{"compound": "TiAl", "space_group": "P4/mmm", "system": "random distribution of interstitial nitrogen, 5.9 for every 100 atomic sites of the perfect crystal", "method": "PBEsol", "g(E_F), electronic density of states per atom at the Fermi level [states/(eV atom)]": 0.79}
{"compound": "NbSi2", "space_group": "P6222", "system": "unsupported (10-11) film with a thickness of 0.78 nm, made, 20 atomic layers, symmetric Si termination, as-cut d_12 = 0.67 Å to the subsurface Si layer", "method": "RPBE on rescaled r2SCAN geometries", "remark": "partly reconstructed from the ideal cut", "g(E_F), electronic density of states per atom at the Fermi level [states/(eV atom)]": 0.290}
{"compound": "Al", "space_group": "Fm-3m", "system": "randomly placed Zn atoms on Al sites, 25.0 per 100 lattice sites", "method": "r2SCAN on PBEsol geometries", "g(E_F), electronic density of states per atom at the Fermi level [states/(eV atom)]": 0.35}
{"compound": "OsSi", "space_group": "Pm-3m", "system": "unsupported (100) film with a thickness of 0.73 nm, made, 5 atomic layers, symmetric Si termination", "method": "PBEsol on rescaled r2SCAN geometries", "remark": "a lower magnetic state may have been missed; functionals differ widely on its moments", "g(E_F), electronic density of states per atom at the Fermi level [states/(eV atom)]": 0.748}
{"compound": "CuAl2", "space_group": "I4/mcm", "system": "Hf randomly substituted for Al, 18% of Al sites, equivalent to 11.9 per 100 total lattice sites", "method": "PBEsol", "g(E_F), electronic density of states per atom at the Fermi level [states/(eV atom)]": 0.41}
{"compound": "HfN", "space_group": "Fm-3m", "system": "free-standing 0.43 nm diameter [110] nanowire, 4 atoms per repeat, as Hf2N2", "method": "RPBE on rescaled r2SCAN geometries", "N(E_F) (with broadening, E_F within the gap) [states/(eV atom)]": 0.0022}
{"compound": "Pt2Al3", "space_group": "P-3m1", "system": "free-standing 0.44 nm thick (10-10) film, 4 atomic layers, both faces Al-terminated", "method": "RPBE on rescaled r2SCAN geometries", "g(E_F), electronic density of states per atom at the Fermi level [states/(eV atom)]": 0.334}
{"compound": "Mo", "space_group": "Im-3m", "system": "unsupported (111) film with a thickness of 1.18 nm, made, thickness: 13 atomic layers, adsorbate: F (ordered, top side only), coverage: 5.8 atoms/nm²", "method": "r2SCAN", "density of states at the Fermi energy per conductor atom [states/(eV atom)]": 0.620}
{"compound": "Ru", "space_group": "P63/mmc", "system": "Hf randomly substituted for Ru, 3.1 for every 100 atomic sites of the perfect crystal", "method": "LDA on PBEsol geometries", "g(E_F), electronic density of states per atom at the Fermi level [states/(eV atom)]": 0.80}
{"compound": "Rh", "space_group": "Fm-3m", "system": "Cu randomly substituted for Rh, 2.9 for every 100 atomic sites of the perfect crystal", "method": "PBEsol", "g(E_F), electronic density of states per atom at the Fermi level [states/(eV atom)]": 1.2}
{"compound": "CoSi2", "space_group": "Fm-3m", "system": "randomly placed Ga atoms on Si sites, 2.9 per 100 lattice sites, or 4% of the Si sites", "method": "PBEsol", "g(E_F), electronic density of states per atom at the Fermi level [states/(eV atom)]": 0.37}
{"compound": "Al3Sc", "space_group": "Pm-3m", "system": "Ru randomly substituted for Al, 16% of Al sites, equivalent to 12.0 per 100 total lattice sites", "method": "PBEsol", "g(E_F), electronic density of states per atom at the Fermi level [states/(eV atom)]": 0.46}
{"compound": "TiSi", "space_group": "Pnma", "system": "randomly distributed Si vacancies, defect concentration 12% on the Si sublattice, 6.2 per 100 sites overall, FM starting configuration", "method": "PBEsol", "remark": "relaxed without spin", "g(E_F), electronic density of states per atom at the Fermi level [states/(eV atom)]": 0.72}